Relaxed structures from a DFT study of interstitial He at the Frank partial of interstitial type in Si (Fd-3m)

They can include metastable forms and reference structures, such as a clean host or a free molecule. Learned potentials proposed many of the starting structures, and made any amorphous part.

The defect in the dipole's cell (HeSi624), relaxed in r2SCAN:
625
Lattice="20.0514 -20.3168 -0.0005 20.2121 20.3168 -0.0013 0 0 15.3992" pbc="T T T"
Si 25.357 -12.39 0.02
Si 18.644 -9.759 0.018
Si 14.112 -9.167 0.003
Si 20.892 -9.01 0.039
Si 14.129 -6.775 0.042
Si 25.559 6.785 0.043
Si 18.795 9.022 0.037
Si 25.577 9.177 0.002
Si 21.044 9.771 0.017
Si 14.333 12.407 0.015
Si 25.37 -10.046 0.058
Si 27.655 -9.515 0.102
Si 27.651 -7.132 0.119
Si 20.914 -6.659 0.079
Si 29.916 -6.546 0.127
Si 23.192 -5.971 0.101
Si 16.363 -5.9 0.067
Si 23.227 -3.594 0.145
Si 16.376 -3.519 0.118
Si 11.796 -2.813 0.119
Si 18.653 -2.738 0.129
Si 21.031 2.751 0.129
Si 27.889 2.828 0.125
Si 23.309 3.531 0.119
Si 16.448 3.607 0.14
Si 23.324 5.911 0.067
Si 16.491 5.983 0.099
Si 9.775 6.566 0.131
Si 18.77 6.671 0.078
Si 12.039 7.148 0.118
Si 12.035 9.531 0.1
Si 14.319 10.063 0.055
Si 29.929 -4.146 0.167
Si 25.509 -2.883 0.176
Si 18.705 -0.365 0.192
Si 20.98 0.378 0.193
Si 14.162 2.897 0.167
Si 9.757 4.168 0.176
Si 25.507 -0.46 0.284
Si 14.172 0.475 0.279
Si 11.912 -0.294 0.424
Si 27.763 0.316 0.438
Si 8.306 -1.34 1.472
Si 31.397 1.355 1.477
Si 6.02 -1.136 1.596
Si 33.687 1.162 1.603
Si 19.755 -19.146 1.749
Si 35.871 -1.944 1.743
Si 33.771 -1.096 1.686
Si 5.959 1.125 1.655
Si 3.85 1.957 1.737
Si 37.82 1.982 1.731
Si 22.097 18.349 1.731
Si 19.952 19.16 1.748
Si 17.564 -15.993 1.836
Si 6.387 -4.77 1.839
Si 8.504 -3.637 1.839
Si 31.19 3.65 1.842
Si 33.309 4.782 1.84
Si 22.133 16.007 1.833
Si 24.12 -16.06 1.868
Si 19.758 -15.202 1.853
Si 13.079 -13.21 1.867
Si 26.442 -13.249 1.944
Si 19.753 -12.871 1.897
Si 15.261 -12.233 1.888
Si 21.988 -12.143 1.919
Si 15.269 -9.876 1.925
Si 10.805 -9.578 1.891
Si 17.497 -9.019 1.947
Si 10.853 -7.199 1.887
Si 33.327 -4.725 1.887
Si 35.625 -4.242 1.864
Si 6.364 4.742 1.897
Si 28.837 7.208 1.887
Si 22.192 9.031 1.945
Si 28.884 9.587 1.89
Si 24.42 9.887 1.924
Si 17.704 12.157 1.915
Si 24.43 12.244 1.885
Si 19.939 12.885 1.895
Si 26.613 13.22 1.865
Si 13.25 13.266 1.94
Si 19.938 15.216 1.85
Si 28.738 -10.435 2.03
Si 22.007 -9.808 1.961
Si 24.282 -9.18 1.985
Si 30.998 -7.485 2.036
Si 24.302 -6.816 2.021
Si 17.512 -6.657 1.988
Si 26.583 -6.197 2.046
Si 12.973 -6.034 1.97
Si 19.774 -5.882 2.008
Si 12.963 -3.596 2.035
Si 15.222 -2.736 2.05
Si 19.879 3.531 2.05
Si 26.723 3.61 2.039
Si 19.912 5.894 2.007
Si 26.714 6.046 1.972
Si 13.105 6.212 2.046
Si 22.174 6.669 1.988
Si 15.385 6.831 2.02
Si 8.693 7.502 2.041
Si 15.407 9.195 1.982
Si 17.682 9.822 1.959
Si 10.952 10.452 2.028
Si 26.618 -3.789 2.084
Si 19.803 -3.518 2.051
Si 28.897 -3.142 2.132
Si 22.088 -2.787 2.072
Si 22.116 -0.41 2.128
Si 17.566 0.423 2.125
Si 24.462 2.749 2.052
Si 17.591 2.8 2.067
Si 10.791 3.16 2.135
Si 13.069 3.804 2.082
Si 15.3 -0.34 2.177
Si 24.381 0.353 2.182
Si 28.812 -0.703 2.43
Si 10.878 0.721 2.423
Si 8.83 -0.069 3.335
Si 30.867 0.082 3.335
Si 5.045 -1.928 3.543
Si 34.665 1.949 3.548
Si 32.541 -1.582 3.579
Si 2.892 -1.158 3.645
Si 36.818 1.173 3.646
Si 7.158 1.596 3.575
Si 20.767 -18.341 3.677
Si 36.863 -1.14 3.667
Si 2.853 1.155 3.662
Si 18.946 18.355 3.68
Si 20.835 -15.999 3.774
Si 23.051 -15.261 3.796
Si 16.47 -15.225 3.767
Si 16.431 -12.904 3.809
Si 23.079 -12.947 3.841
Si 18.643 -12.098 3.826
Si 11.951 -10.235 3.817
Si 9.705 -6.544 3.803
Si 5.184 -4.218 3.755
Si 9.726 -4.153 3.787
Si 32.247 -3.869 3.811
Si 7.446 3.882 3.819
Si 29.965 4.164 3.789
Si 34.514 4.236 3.757
Si 29.985 6.554 3.803
Si 32.119 7.717 3.795
Si 27.738 10.245 3.816
Si 21.05 12.111 3.823
Si 27.783 12.61 3.795
Si 23.263 12.918 3.806
Si 16.614 12.962 3.838
Si 23.228 15.24 3.764
Si 16.645 15.275 3.792
Si 18.863 16.013 3.771
Si 25.358 -12.389 3.869
Si 25.371 -10.046 3.908
Si 18.646 -9.757 3.868
Si 14.112 -9.167 3.853
Si 20.894 -9.008 3.889
Si 14.129 -6.774 3.892
Si 20.917 -6.658 3.929
Si 23.196 -5.969 3.95
Si 16.363 -5.9 3.917
Si 23.324 5.912 3.917
Si 16.491 5.983 3.948
Si 18.77 6.671 3.928
Si 25.558 6.786 3.894
Si 18.795 9.022 3.887
Si 25.577 9.178 3.853
Si 12.035 9.531 3.949
Si 21.044 9.771 3.867
Si 14.319 10.061 3.905
Si 14.335 12.405 3.865
Si 27.655 -9.514 3.951
Si 27.651 -7.132 3.967
Si 29.915 -6.549 3.977
Si 29.934 -4.151 4.021
Si 23.238 -3.593 3.991
Si 16.375 -3.519 3.968
Si 25.524 -2.883 4.019
Si 11.796 -2.813 3.969
Si 18.652 -2.738 3.98
Si 18.703 -0.365 4.043
Si 20.978 0.379 4.045
Si 21.031 2.751 3.979
Si 27.892 2.826 3.973
Si 14.162 2.897 4.016
Si 23.309 3.532 3.97
Si 16.448 3.607 3.989
Si 9.757 4.168 4.025
Si 9.775 6.566 3.98
Si 12.039 7.148 3.967
Si 25.515 -0.461 4.132
Si 14.172 0.475 4.129
Si 11.912 -0.294 4.274
Si 27.776 0.308 4.281
Si 8.306 -1.34 5.322
Si 31.396 1.352 5.321
Si 6.019 -1.136 5.447
Si 33.684 1.151 5.445
Si 33.744 -1.111 5.503
Si 5.959 1.125 5.505
Si 19.758 -19.146 5.598
Si 35.854 -1.944 5.585
Si 3.85 1.957 5.588
Si 37.824 1.983 5.58
Si 22.103 18.348 5.58
Si 19.96 19.16 5.597
Si 24.12 -16.06 5.718
Si 17.565 -15.993 5.685
Si 19.759 -15.201 5.703
Si 13.078 -13.207 5.718
Si 19.754 -12.87 5.747
Si 15.262 -12.231 5.737
Si 10.805 -9.578 5.741
Si 10.853 -7.199 5.737
Si 6.387 -4.771 5.69
Si 33.331 -4.728 5.738
Si 35.627 -4.244 5.714
Si 8.504 -3.637 5.689
Si 31.19 3.648 5.69
Si 6.364 4.742 5.747
Si 33.307 4.785 5.69
Si 28.837 7.208 5.738
Si 28.884 9.588 5.741
Si 24.43 12.244 5.736
Si 19.94 12.884 5.744
Si 26.613 13.22 5.715
Si 19.939 15.215 5.7
Si 22.134 16.007 5.683
Si 26.442 -13.249 5.794
Si 21.988 -12.142 5.769
Si 15.269 -9.875 5.775
Si 22.008 -9.807 5.81
Si 24.283 -9.179 5.835
Si 17.497 -9.018 5.796
Si 17.513 -6.657 5.838
Si 12.973 -6.033 5.82
Si 26.715 6.044 5.822
Si 22.174 6.669 5.838
Si 22.192 9.031 5.795
Si 15.407 9.194 5.832
Si 17.683 9.821 5.809
Si 24.42 9.887 5.775
Si 17.705 12.156 5.765
Si 13.25 13.263 5.789
Si 28.738 -10.435 5.879
Si 30.998 -7.486 5.886
Si 24.304 -6.816 5.871
Si 26.584 -6.197 5.896
Si 19.775 -5.881 5.857
Si 26.621 -3.789 5.933
Si 12.963 -3.596 5.885
Si 19.806 -3.517 5.899
Si 22.093 -2.786 5.918
Si 15.222 -2.736 5.9
Si 24.464 2.749 5.901
Si 17.591 2.8 5.918
Si 19.878 3.531 5.9
Si 26.725 3.607 5.888
Si 13.069 3.804 5.932
Si 19.912 5.895 5.857
Si 13.105 6.211 5.895
Si 15.385 6.83 5.87
Si 8.693 7.502 5.89
Si 10.953 10.45 5.878
Si 28.9 -3.144 5.983
Si 22.12 -0.41 5.976
Si 15.299 -0.34 6.027
Si 17.565 0.424 5.975
Si 24.387 0.353 6.03
Si 10.791 3.159 5.985
Si 28.815 -0.706 6.28
Si 10.878 0.721 6.273
Si 8.83 -0.069 7.185
Si 30.871 0.081 7.183
Si 5.045 -1.928 7.395
Si 32.543 -1.585 7.417
Si 7.158 1.596 7.425
Si 34.665 1.946 7.388
Si 20.767 -18.341 7.529
Si 2.891 -1.159 7.497
Si 36.864 -1.141 7.503
Si 2.852 1.155 7.512
Si 36.818 1.172 7.493
Si 18.947 18.354 7.522
Si 20.835 -15.999 7.624
Si 23.05 -15.261 7.646
Si 16.47 -15.226 7.616
Si 5.184 -4.218 7.605
Si 9.726 -4.153 7.638
Si 29.966 4.162 7.638
Si 34.514 4.234 7.603
Si 32.119 7.717 7.646
Si 27.783 12.609 7.645
Si 23.228 15.24 7.614
Si 16.647 15.274 7.641
Si 18.864 16.013 7.62
Si 16.43 -12.905 7.658
Si 23.078 -12.947 7.691
Si 25.357 -12.39 7.719
Si 18.643 -12.098 7.676
Si 11.951 -10.235 7.667
Si 18.646 -9.758 7.718
Si 14.112 -9.167 7.703
Si 20.894 -9.009 7.738
Si 14.129 -6.774 7.742
Si 9.705 -6.544 7.653
Si 32.247 -3.87 7.659
Si 7.446 3.882 7.668
Si 29.985 6.553 7.653
Si 25.559 6.785 7.743
Si 18.795 9.022 7.737
Si 25.577 9.177 7.703
Si 21.044 9.771 7.717
Si 27.738 10.245 7.667
Si 21.05 12.111 7.674
Si 14.336 12.402 7.714
Si 23.263 12.919 7.657
Si 16.615 12.961 7.687
Si 25.37 -10.046 7.757
Si 27.655 -9.516 7.801
Si 27.651 -7.134 7.817
Si 20.917 -6.658 7.778
Si 29.915 -6.552 7.826
Si 23.195 -5.969 7.799
Si 16.363 -5.9 7.767
Si 23.237 -3.593 7.839
Si 16.376 -3.519 7.817
Si 11.796 -2.813 7.819
Si 18.653 -2.738 7.828
Si 21.031 2.751 7.829
Si 27.894 2.823 7.823
Si 23.31 3.531 7.819
Si 16.448 3.607 7.839
Si 23.324 5.911 7.767
Si 16.491 5.983 7.799
Si 9.775 6.565 7.83
Si 18.77 6.671 7.778
Si 12.039 7.147 7.817
Si 12.035 9.528 7.799
Si 14.32 10.059 7.755
Si 29.934 -4.155 7.871
Si 25.522 -2.884 7.866
Si 18.705 -0.365 7.892
Si 20.98 0.378 7.893
Si 14.162 2.897 7.866
Si 9.757 4.168 7.875
Si 25.518 -0.463 7.982
Si 14.171 0.475 7.979
Si 11.912 -0.294 8.124
Si 27.78 0.303 8.134
Si 8.306 -1.34 9.173
Si 31.4 1.35 9.169
Si 6.019 -1.136 9.298
Si 33.771 -1.107 9.325
Si 33.689 1.154 9.288
Si 19.754 -19.146 9.448
Si 35.872 -1.947 9.428
Si 5.958 1.125 9.355
Si 3.85 1.956 9.438
Si 37.82 1.982 9.43
Si 22.097 18.349 9.43
Si 19.951 19.159 9.446
Si 17.563 -15.994 9.535
Si 6.387 -4.771 9.54
Si 8.504 -3.637 9.539
Si 31.191 3.646 9.539
Si 33.308 4.781 9.538
Si 22.134 16.007 9.533
Si 24.12 -16.06 9.568
Si 19.758 -15.202 9.553
Si 26.441 -13.25 9.643
Si 13.079 -13.21 9.567
Si 19.753 -12.872 9.597
Si 15.261 -12.233 9.587
Si 21.987 -12.144 9.618
Si 15.269 -9.876 9.625
Si 10.805 -9.578 9.592
Si 17.497 -9.019 9.646
Si 10.853 -7.199 9.588
Si 33.333 -4.734 9.582
Si 35.628 -4.244 9.562
Si 6.363 4.741 9.597
Si 28.837 7.206 9.588
Si 22.192 9.031 9.645
Si 28.884 9.586 9.591
Si 24.42 9.887 9.624
Si 17.704 12.157 9.616
Si 24.43 12.244 9.586
Si 19.939 12.885 9.595
Si 26.613 13.22 9.565
Si 13.25 13.259 9.637
Si 19.939 15.216 9.551
Si 28.737 -10.437 9.729
Si 22.006 -9.809 9.66
Si 24.281 -9.181 9.684
Si 30.998 -7.492 9.733
Si 24.301 -6.818 9.72
Si 17.513 -6.657 9.687
Si 26.581 -6.2 9.745
Si 12.973 -6.034 9.67
Si 19.774 -5.882 9.706
Si 12.963 -3.596 9.734
Si 19.804 -3.518 9.748
Si 15.223 -2.736 9.749
Si 19.879 3.531 9.749
Si 26.726 3.605 9.737
Si 19.912 5.894 9.706
Si 26.716 6.043 9.671
Si 13.105 6.212 9.746
Si 22.174 6.669 9.688
Si 15.385 6.831 9.72
Si 8.693 7.5 9.74
Si 15.407 9.195 9.683
Si 17.682 9.822 9.659
Si 10.952 10.446 9.727
Si 26.614 -3.792 9.781
Si 28.892 -3.152 9.83
Si 22.09 -2.787 9.766
Si 22.12 -0.41 9.825
Si 17.566 0.423 9.824
Si 24.465 2.747 9.751
Si 17.591 2.8 9.767
Si 10.791 3.159 9.835
Si 13.069 3.804 9.782
Si 15.3 -0.34 9.876
Si 24.387 0.351 9.879
Si 28.825 -0.713 10.134
Si 10.878 0.721 10.123
Si 8.83 -0.069 11.035
Si 30.89 0.066 11.025
Si 5.042 -1.928 11.244
Si 32.59 -1.589 11.236
Si 34.659 1.94 11.241
Si 2.889 -1.159 11.346
Si 36.814 1.172 11.343
Si 7.158 1.596 11.275
Si 20.765 -18.342 11.378
Si 36.857 -1.141 11.358
Si 2.851 1.155 11.362
Si 18.941 18.355 11.375
Si 20.833 -16 11.473
Si 23.049 -15.262 11.496
Si 16.467 -15.229 11.466
Si 16.428 -12.908 11.508
Si 23.077 -12.949 11.54
Si 18.641 -12.1 11.526
Si 11.952 -10.237 11.517
Si 9.705 -6.544 11.502
Si 5.184 -4.218 11.455
Si 9.726 -4.153 11.487
Si 32.238 -3.876 11.49
Si 7.446 3.882 11.518
Si 29.967 4.157 11.488
Si 34.511 4.229 11.454
Si 29.986 6.549 11.503
Si 32.119 7.715 11.495
Si 27.738 10.245 11.516
Si 21.05 12.112 11.524
Si 27.783 12.609 11.495
Si 23.263 12.919 11.506
Si 16.613 12.962 11.537
Si 23.228 15.24 11.464
Si 16.644 15.276 11.493
Si 18.862 16.013 11.471
Si 25.356 -12.392 11.569
Si 25.368 -10.049 11.607
Si 18.644 -9.76 11.567
Si 14.112 -9.168 11.553
Si 20.892 -9.011 11.588
Si 14.129 -6.775 11.592
Si 20.915 -6.66 11.628
Si 23.193 -5.972 11.648
Si 16.363 -5.9 11.616
Si 23.324 5.911 11.616
Si 16.491 5.983 11.648
Si 18.77 6.671 11.628
Si 25.559 6.785 11.592
Si 18.795 9.022 11.587
Si 25.577 9.177 11.552
Si 21.044 9.771 11.566
Si 14.319 10.063 11.606
Si 14.333 12.407 11.568
Si 27.652 -9.519 11.651
Si 27.645 -7.138 11.666
Si 29.911 -6.563 11.672
Si 29.91 -4.173 11.717
Si 23.23 -3.595 11.687
Si 16.376 -3.519 11.667
Si 25.513 -2.887 11.714
Si 11.796 -2.813 11.669
Si 18.653 -2.738 11.678
Si 18.705 -0.366 11.742
Si 20.98 0.378 11.742
Si 21.031 2.75 11.678
Si 27.894 2.82 11.672
Si 14.162 2.897 11.716
Si 23.31 3.531 11.668
Si 16.448 3.607 11.689
Si 9.757 4.168 11.725
Si 9.775 6.565 11.68
Si 12.039 7.148 11.667
Si 12.035 9.53 11.65
Si 25.518 -0.465 11.831
Si 14.172 0.475 11.828
Si 11.912 -0.294 11.973
Si 27.781 0.301 11.984
Si 8.305 -1.34 13.022
Si 31.393 1.334 13.027
Si 6.018 -1.136 13.147
Si 33.682 1.148 13.145
He 31.076 -2.127 13.21
Si 33.758 -1.112 13.202
Si 5.958 1.125 13.205
Si 19.753 -19.146 13.298
Si 35.864 -1.942 13.286
Si 3.849 1.956 13.287
Si 37.819 1.98 13.28
Si 22.096 18.349 13.28
Si 19.95 19.159 13.297
Si 24.12 -16.06 13.418
Si 17.562 -15.996 13.385
Si 19.756 -15.204 13.403
Si 13.077 -13.213 13.417
Si 19.752 -12.873 13.447
Si 15.26 -12.235 13.437
Si 10.805 -9.579 13.441
Si 10.853 -7.199 13.437
Si 6.387 -4.77 13.389
Si 33.322 -4.716 13.435
Si 35.622 -4.24 13.412
Si 8.504 -3.637 13.389
Si 31.189 3.635 13.389
Si 6.363 4.741 13.447
Si 33.305 4.777 13.389
Si 28.837 7.206 13.437
Si 28.884 9.586 13.44
Si 24.43 12.244 13.435
Si 19.938 12.885 13.444
Si 26.613 13.22 13.415
Si 19.938 15.216 13.4
Si 22.133 16.007 13.383
Si 26.441 -13.249 13.493
Si 21.985 -12.146 13.468
Si 15.268 -9.877 13.475
Si 22.003 -9.812 13.51
Si 24.277 -9.187 13.534
Si 17.496 -9.02 13.496
Si 17.512 -6.658 13.537
Si 12.973 -6.034 13.52
Si 26.715 6.044 13.52
Si 22.174 6.669 13.537
Si 22.192 9.031 13.495
Si 15.407 9.195 13.533
Si 17.682 9.822 13.509
Si 24.42 9.887 13.474
Si 17.703 12.158 13.466
Si 13.247 13.272 13.49
Si 28.738 -10.435 13.579
Si 30.997 -7.486 13.586
Si 24.293 -6.826 13.571
Si 26.571 -6.212 13.596
Si 19.774 -5.882 13.557
Si 26.572 -3.808 13.638
Si 12.963 -3.596 13.584
Si 19.805 -3.518 13.599
Si 22.091 -2.787 13.618
Si 15.223 -2.736 13.599
Si 24.464 2.748 13.6
Si 17.591 2.8 13.617
Si 19.879 3.53 13.599
Si 26.725 3.607 13.586
Si 13.069 3.804 13.632
Si 19.912 5.894 13.556
Si 13.105 6.212 13.596
Si 15.385 6.831 13.57
Si 8.693 7.501 13.59
Si 10.952 10.451 13.579
Si 28.83 -3.176 13.688
Si 22.119 -0.411 13.674
Si 15.3 -0.34 13.726
Si 17.566 0.423 13.674
Si 24.385 0.352 13.727
Si 10.791 3.16 13.685
Si 28.792 -0.714 14.002
Si 10.878 0.721 13.972
Si 8.83 -0.069 14.884
Si 30.87 0.075 14.904
Si 5.042 -1.928 15.094
Si 7.158 1.596 15.124
Si 34.66 1.94 15.092
Si 20.765 -18.342 15.227
Si 32.589 -1.56 15.162
Si 2.889 -1.159 15.195
Si 36.857 -1.14 15.212
Si 2.851 1.155 15.212
Si 36.815 1.173 15.195
Si 18.941 18.355 15.227
Si 20.834 -16 15.323
Si 23.05 -15.261 15.345
Si 16.467 -15.229 15.316
Si 5.184 -4.218 15.305
Si 9.726 -4.153 15.337
Si 29.966 4.16 15.337
Si 34.511 4.229 15.304
Si 32.119 7.715 15.345
Si 27.783 12.609 15.344
Si 23.228 15.24 15.314
Si 16.642 15.277 15.34
Si 18.861 16.013 15.32
Si 16.429 -12.907 15.358
Si 23.078 -12.948 15.39
Si 18.641 -12.1 15.375
Si 11.951 -10.237 15.367
Si 9.705 -6.544 15.352
Si 32.248 -3.849 15.364
Si 7.446 3.882 15.368
Si 29.985 6.551 15.352
Si 27.738 10.245 15.365
Si 21.05 12.112 15.373
Si 23.263 12.919 15.356
Si 16.613 12.963 15.387
